Crystal, Space group, System, Theory, Remark, Result
TiSi, Pnma, "Ga migration by the vacancy mechanism, on Si's site, paired with a vacancy of Si, axes b < c < a", PBEsol on r²SCAN geometries, the same calculation in r2SCAN missed its lab check, extrinsic diffusion activation energy (fixed vacancy concentration) 2.91 eV
vacuum-separated Hf0.5Zr0.5O2 (100) slab containing 6 cation planes and constructed from the non-centrosymmetric orthorhombic structure (space group Pca2_1), -, "c as polar axis, alternating Hf and Zr planes, 1×2 cell, no passivation, 2 In for Hf with 1 O vacancy per cell of 51 Å², dopants in the sub-surface cation layer at the face lower in vacuum level before doping", one-shot HSE06 on r²SCAN+rVV10 orbitals and geometries, the same calculation in r2SCAN+rVV10 missed its lab check; the doped film is only metastable with the dopants in the middle; includes a rearrangement of a face with the dopants in the middle, "energy change on moving In from the film's middle to the site, negative if favorable -0.090 eV per In"
beta-gallium sesquioxide, C2/m, "indium incorporated on the gallium sublattice adjacent to silicon incorporated on the gallium sublattice (InGa–SiGa), charge +1, on the Ga site with 6 O at 1.94 to 2.07 Å and the Ga site with 4 O at 1.84 to 1.87 Å, atom: Si with 4 O at 1.64 to 1.66 Å, part of the defect", r2SCAN, -, net Bader charge on Si in the ground state 3.21 e
amorphous InZnO_x (In/Zn = 2/1), -, "O atom (bonded to 1 In and 2 Zn; to 1 In and 3 Zn without the defect; 2.39 Å from the defect) at an O vacancy holding two H (charge +2; as one H on metal and a hydroxyl; the missing O was bonded to 1 In and 2 Zn; nearest metals Zn at 1.7 Å, In at 2.1 Å, Zn at 2.5 Å, In at 3.4 Å and In at 3.5 Å)", r2SCAN, "not checked against measurements; a learned potential made the glass; without the cell's charged background, about 0.2 eV higher per unit of positive charge; with the core hole its sign may differ", initial-state contribution to the O 1s binding energy shift from the average over O atoms in the defect-free film 0.21 eV; initial-state O 1s core-level binding energy shift relative to the same atom in the defect-free structure -0.30 eV
zircon-type hafnium(IV) silicate, -, "iron incorporated on the hafnium sublattice (FeHf), spin-polarized, total moment 7 μB at charge state +1 and 6 μB at charge state 0, not the lowest-energy structure but a metastable one at charge state +1", HSE06 + one-dimensional multiphonon theory, "the spin is unsure; from an extrapolated curve; such values missed their lab check badly, and real capture can be far faster", "σp(T = 300 K) for direct multiphonon capture of a hole at a defect of charge 0 6.8e-16 cm²; σp(T = 150 K) for direct multiphonon capture of a hole at a defect of charge 0 9.3e-17 cm²; σp(T = 450 K) for direct multiphonon capture of a hole at a defect of charge 0 1.8e-15 cm²; Cp (300 K, direct multiphonon capture, defect charge q = 0 before capture) 4.2e-09 cm³/s; thermal activation energy of σp near 300 K, hole capture by the defect in charge state 0 0.07 eV"
"Si(111), with one OH on each top Si atom", -, "band of the torsion of OH bonded to Si (2 modes per cell) at the reacting site before the step O-H* + SiMe3(NMe2) → O-SiMe3* + HNMe2, 1.2 nm² cell", r²SCAN+rVV10, "an idealized termination; less sure, as it couples to atoms that were held", intensity-weighted ⟨ν̃_harm⟩ 330 cm^-1; harmonic frequency with H replaced by D 257 cm^-1
layer of atomic F on the Si-terminated tetragonal WSi2(112) surface, -, F coverage of 9.7 atoms/nm², RPBE on rescaled rev-vdW-DF2 geometries, "the same calculation in rev-vdW-DF2 missed its lab check on pure metals; metastable, as a structure with another adatom moved lies lower", "layer adsorption energy per F atom, referenced to HF(g) minus ½ H2(g), exothermic negative -1.04 eV"
"polar orthorhombic (Pca2_1) HfO2, Ca on 3.12% of cation sites, compensating O vacancies on 1.56% of O sites, uncompensated O vacancies on 3.12% of O sites", -, "stress-free, one SQS (Hf31CaO61), homogeneous switching, polar layers become spacers and spacers become polar", LDA, not checked against measurements, "switching barrier Eb 64.7 meV per formula unit; energy of the switched state relative to the initial state, with the dopant sites unchanged 29.6 meV per formula unit; spontaneous polarization Ps (half the switched charge along c) 54.0 μC cm⁻²"
the reaction AlH(CH3)2Cl* + RuCl3* → Al(CH3)2Cl* + RuHCl3* on Al/Ru-terminated RuAl(110), -, -, optB88-vdW//rev-vdW-DF2, the same calculation in rev-vdW-DF2 missed its lab check; an earlier saddle may be higher; the top lies below the separated reactants or products, E_act vs. separately adsorbed reactants -0.19 eV
4H-SiC, P63mc, "interstitial C next to interstitial C, in its lowest form at each charge", r2SCAN, one charge would lose its carrier to a band; not checked against measurements, (+2/+1) double donor level above the valence band 0.00 eV; pressure coefficient of ε(+2/+1) − EV 5 meV/GPa; linear pressure coefficient of E_CBM − ε(+2/+1) -3 meV/GPa
"In-Ga-Zn oxide (amorphous, 3:2:1 metal atomic ratio)", -, "O atom (bonded to 2 In and 1 Ga; 3.31 Å from the defect) at an O vacancy holding one H (charge -1; as H on metal; the missing O was bonded to 2 In and 1 Ga; nearest metals Ga at 1.7 Å, In at 1.8 Å, In at 2.2 Å, Ga at 3.1 Å and Ga at 3.4 Å)", r2SCAN, "not checked against measurements; a learned potential made the glass; it may ionize in a larger cell; metals trap two of the electrons, and in HSE06 such forms are almost never as stable as charge +1; without the cell's charged background, about 0.2 eV higher per unit of positive charge; with the core hole its sign may differ", initial-state contribution to the O 1s binding energy shift from the average over O atoms in the defect-free film -0.51 eV; initial-state O 1s core-level binding energy shift relative to the same atom in the defect-free structure -0.12 eV
amorphous Ga-Zn oxide (Ga:Zn = 1:2), -, "Zn atom (bonded to 4 O; 4.00 Å from the defect) at an O vacancy holding two H (charge 0; as two H on metals; the missing O was bonded to 1 Ga and 3 Zn; nearest metals Zn at 2.0 Å, Ga at 2.2 Å, Zn at 2.3 Å, Zn at 2.3 Å and Ga at 3.3 Å)", r2SCAN, such values missed their lab check; a learned potential made the glass, C_Q (e²qQ/h) of ⁶⁷Zn -12.4 MHz; asymmetry ηQ of the quadrupole coupling tensor 0.88
1T-hafnium(IV) sulfide, -, platinum interstitial defect (Pt_i), r²SCAN+rVV10, -, "closest platinum–sulfur distance, charge state +4 2.43 Å; closest platinum–sulfur distance, charge state +3 2.43 Å; closest platinum–sulfur distance, charge state 0 2.35 Å"
a-HfO2 terminated by OH at an areal density of 6.7 nm⁻², -, "band of the Hf-O stretch of OH bonded to Hf (mixed with the bend of OH bonded to Hf; 2 modes per cell) at the reacting site before the step O-H* + MoO2Cl2 → O-MoO2Cl* + HCl, 1.2 nm² surface cell", r²SCAN+rVV10, "not checked against measurements; one small patch, and a learned potential made the glass", IR intensity per cell with the field normal to the surface 66 km/mol
cubic RuTi, Pm-3m, "vacancy-assisted zirconium migration, Ti-site substitutional–vacancy pair, vacancy also on the Ti site", r2SCAN, this method missed its lab check; an upper bound, extrinsic diffusion activation energy (fixed vacancy concentration) 2.46 eV
reaction HI* → H* + I* on Ir(111) precovered with 1.9 (MeCp) per nm², -, supercell area of 1.61 nm², harmonic transition-state theory on optB88-vdW//rev-vdW-DF2, the same calculation in rev-vdW-DF2 missed its lab check on clean surfaces' barriers; any barrier to entering the layer is left out; the saddle is mainly another motion than the bond's breaking, "base-10 logarithm of the reaction probability per incident gas molecule at 300 °C, if not blocked by the layer -0.1"
bixbyite scandium sesquioxide, -, "scandium vacancy adjacent to a hydrogen interstitial defect (V_Sc–H_i), charge -2, C1 symmetry, local vibrational mode: the 2nd highest of 3, a bend or wag of H across its bond to O", r2SCAN, -, mode kinetic energy fraction on the defect H 0.94; normalized kinetic energy distribution (KED) weight in the mode for a neighboring O atom 0.98 Å away from the defect's H 0.03; tilt of the defect H atom's oscillation direction away from ⟨110⟩ 4 deg
MgO, Fm-3m, "N on O's site next to N on O's site, charge +1, spin 1/2, about D2h symmetry, nucleus: N with 1 N at 1.47 Å and 4 Mg at 1.97 to 2.25 Å, part of the defect and with the most spin, mean of 2 alike", r²SCAN on HSE06 geometries, this charge is never the stable one, ¹⁴N nuclear quadrupole coupling constant -5.70 MHz; net spin within the atom's Voronoi cell 0.423 electrons
non-crystalline In2O3, -, O atom (of those within 4 Å) whose 1s level changes most at an O vacancy holding one H (charge +1), r²SCAN ΔSCF, not checked against measurements; a learned potential made the glass; some sites include a lasting rearrangement of the glass, 1σ scatter in ΔEB(O 1s) over 21 sites 0.31 eV
supported Pt_2 cluster on bare TiC(100), -, not reacted with the substrate, PBEsol, the same calculation in r2SCAN+rVV10 missed its lab check, ΔE(upright or heaped − flat-lying) 2.49 eV
"Hf0.25Zr0.75O2:Ga (Pca2₁, 12.5% cation-site substitution, 3.12% of O sites vacant for charge balance)", -, "zero external stress, single Zr21Hf7Ga4O62 SQS cell, concerted ferroelectric switching by O migration across the cation layers via Pbcm", PBEsol, the same calculation in r2SCAN+rVV10 missed its lab check; the polar phase is strongly distorted; includes an atom's hop to another site; real films switch at far lower fields, "intrinsic Ec from the steepest slope of the path (forward) 16.3 MV/cm; intrinsic coercive field from max. dE/dP along the path, backward switching 13.4 MV/cm"
CaO, Fm-3m, "in tension along [111], other stresses relaxed", RPBE, past the first instability in r2SCAN, true stress σ at a tensile strain of 35% 43.9 GPa; true stress σ at a tensile strain of 37.5% 44.5 GPa; true stress σ at a tensile strain of 40% 44.7 GPa; true stress σ at a tensile strain of 42.5% 44.6 GPa; true stress σ at a tensile strain of 45% 44.2 GPa; true stress σ at a tensile strain of 47.5% 43.8 GPa
zincblende Si0.5Ge0.5, -, "phosphorus incorporated on the germanium sublattice adjacent to antimony incorporated on the silicon sublattice (PGe–SbSi), an ordered alloy, charge +1, spin 1/2, about C3v symmetry, nucleus: P with 3 Si at 2.29 Å and 1 Sb at 2.76 Å, part of the defect and with the most spin", r²SCAN on HSE06 geometries, -, net spin within the atom's Voronoi cell 0.249 electrons
bare Al(111), -, "Mo atom (bonded to 5 Cl, and to Al of the surface) of intact adsorbed MoCl5, coverage 0.91 per nm²", r²SCAN ΔSCF on r²SCAN+rVV10 geometries, not checked against measurements; may be in another magnetic state; less sure for a transition metal in a compound, "vacuum-referenced Mo 3d5/2 binding-energy shift from Mo bonded to 6 C in gas-phase molybdenum hexacarbonyl (using the adsorbate-free surface's work function) -3.46 eV; initial-state part of the Mo 3d5/2 shift (relative to Mo bonded to 6 C in gaseous hexacarbonylmolybdenum, after adding the adsorbate-free surface's work function) 0.63 eV; final-state (screening) part of the Mo 3d5/2 shift (relative to Mo bonded to 6 C in gaseous hexacarbonylmolybdenum, after adding the adsorbate-free surface's work function) -4.09 eV"